At the phonons at Γ and the response to a field (r2SCAN) level, Se₂S [P2₁/c, #14] (temperature: 900, bands: hse06, carriers: electrons, doping: 19) shows a zero-frequency dielectric constant ε(0) given to AMSET of 7.4 and an effective POP energy of 4 meV.

According to phonons at Γ and the response to a field (r2SCAN+rVV10), RaTe₃ [P4̄2₁m, #113] (temperature: 600, bands: hse06, carriers: holes, doping: 19) has a zero-frequency dielectric constant ε(0) given to AMSET of 18.0 and an effective POP energy of 12 meV.

At the phonons at Γ and the response to a field (r2SCAN+rVV10) level, Ge2Si2IBr [P3m1] (temperature: 300, bands: hse06, carriers: electrons, doping: 19) shows a zero-frequency dielectric constant ε(0) given to AMSET of 8.5 and an effective POP energy of 13 meV.

At the phonons at Γ and the response to a field (r2SCAN+rVV10) level, ordered CdAs₀.₂₅P₀.₇₅ [P2₁, #4] (temperature: 600, bands: hse06, carriers: holes, doping: 19) shows a zero-frequency dielectric constant ε(0) given to AMSET of 23.4 and an effective POP energy of 17 meV.

According to phonons at Γ and the response to a field (r2SCAN), Li₅BaYCdBi₂Sb₂ [P3m1, #156] (temperature: 600, bands: hse06, carriers: electrons, doping: 19) has a zero-frequency dielectric constant ε(0) given to AMSET of 25.8 and an effective POP energy of 21 meV.

At the phonons at Γ and the response to a field (r2SCAN+rVV10) level, BeSnSb₂ [I4̄2d, #122] shows a zero-frequency dielectric constant ε(0) given to AMSET of 15.0 and an effective POP energy of 17 meV.

According to phonons at Γ and the response to a field (r2SCAN+U), BaCu₂O₂ [I4₁/amd, #141] (temperature: 900, bands: hse06, carriers: electrons, doping: 19) has a zero-frequency dielectric constant ε(0) given to AMSET of 13.8 and an effective POP energy of 25 meV.

According to phonons at Γ and the response to a field (r2SCAN+rVV10), Tl4Si2Te5Se [C2] has a zero-frequency dielectric constant ε(0) given to AMSET of 17.8 and an effective POP energy of 10 meV.

At the phonons at Γ and the response to a field (r2SCAN) level, Ca3Zn3Sb4 [I-43d] (temperature: 300, bands: hse06, carriers: electrons, doping: 19) shows a zero-frequency dielectric constant ε(0) given to AMSET of 31.9 and an effective POP energy of 15 meV.

At the phonons at Γ and the response to a field (r2SCAN) level, ZnAs [P2₁/c, #14] (temperature: 300, bands: hse06, carriers: electrons, doping: 19) shows a zero-frequency dielectric constant ε(0) given to AMSET of 21.0 and an effective POP energy of 20 meV.

At the phonons at Γ and the response to a field (r2SCAN+rVV10) level, CaLa2Te4 [I-42d] shows a zero-frequency dielectric constant ε(0) given to AMSET of 21.6 and an effective POP energy of 20 meV.

According to phonons at Γ and the response to a field (r2SCAN+rVV10), BaTe₃ [P4̄2₁m, #113] (temperature: 600, bands: hse06, carriers: holes, doping: 19) has a zero-frequency dielectric constant ε(0) given to AMSET of 21.7 and an effective POP energy of 13 meV.

At the phonons at Γ and the response to a field (r2SCAN) level, HgAs2 [Pna21] (temperature: 600, bands: hse06, carriers: electrons, doping: 19) shows a zero-frequency dielectric constant ε(0) given to AMSET of 20.7 and an effective POP energy of 9 meV.

At the phonons at Γ and the response to a field (r2SCAN) level, marcasite-type RuTe₂ (temperature: 300, bands: hse06, carriers: electrons, doping: 19) shows a zero-frequency dielectric constant ε(0) given to AMSET of 24.0 and an effective POP energy of 29 meV.

At the phonons at Γ and the response to a field (r2SCAN+rVV10) level, CdTe2 [Pnnm] (temperature: 600, bands: hse06, carriers: holes, doping: 19) shows a zero-frequency dielectric constant ε(0) given to AMSET of 22.2 and an effective POP energy of 13 meV.

At the phonons at Γ and the response to a field (r2SCAN+rVV10) level, Au₃TaTe₄ [P4̄3m, #215] (temperature: 600, bands: hse06, carriers: electrons, doping: 19) shows a zero-frequency dielectric constant ε(0) given to AMSET of 10.6 and an effective POP energy of 9 meV.

According to phonons at Γ and the response to a field (r2SCAN+rVV10), Ga₂Te₅ [Pnnm, #58] has a zero-frequency dielectric constant ε(0) given to AMSET of 28.5 and an effective POP energy of 16 meV.

At the phonons at Γ and the response to a field (r2SCAN+U) level, AgCu₃O₂ [Ibam, #72] (temperature: 900, bands: hse06, carriers: electrons, doping: 19) shows a zero-frequency dielectric constant ε(0) given to AMSET of 7.9 and an effective POP energy of 22 meV.

At the phonons at Γ and the response to a field (r2SCAN) level, SiC₄ [Pn3̄m, #224] (temperature: 900, bands: hse06, carriers: holes, doping: 19) shows a zero-frequency dielectric constant ε(0) given to AMSET of 4.6 and an effective POP energy of 72 meV.

At the phonons at Γ and the response to a field (r2SCAN) level, NaMg₃NbAs₄ [P4̄3m, #215] (temperature: 600, bands: hse06, carriers: holes, doping: 19) shows a zero-frequency dielectric constant ε(0) given to AMSET of 8.1 and an effective POP energy of 30 meV.

According to phonons at Γ and the response to a field (r2SCAN), Sr₆GeN₂Se [Pmn2₁, #31] (temperature: 600, bands: hse06, carriers: holes, doping: 19) has a zero-frequency dielectric constant ε(0) given to AMSET of 26.4 and an effective POP energy of 29 meV.

According to phonons at Γ and the response to a field (r2SCAN), CsInSb₂As₂ [C2, #5] (temperature: 600, bands: hse06, carriers: electrons, doping: 19) has a zero-frequency dielectric constant ε(0) given to AMSET of 11.2 and an effective POP energy of 11 meV.

At the phonons at Γ and the response to a field (r2SCAN) level, ScAlCO [R3̄m, #166] (temperature: 300, bands: hse06, carriers: holes, doping: 19) shows a zero-frequency dielectric constant ε(0) given to AMSET of 21.8 and an effective POP energy of 71 meV.

According to phonons at Γ and the response to a field (r2SCAN), ordered Cd₀.₅Zn₀.₅Sb₂ [P4₁, #76] (temperature: 600, bands: hse06, carriers: electrons, doping: 19) has a zero-frequency dielectric constant ε(0) given to AMSET of 13.8 and an effective POP energy of 15 meV.